Formula & Space group & Case & Functional & Substitution energy [eV] \\
\hline
W$_2$Mo$_2$S$_5$Te$_3$ & P3m1 & As-for-Te substitution (site 3 of 3), substituted fraction x = 1/9 & SevenNet-l3i5+D3(BJ) (machine-learned potential) & -0.24 \\
ZrNb$_3$C$_3$ & R3m & Hf-for-Zr substitution, substituted fraction x = 1/4 & PBEsol & -0.05 \\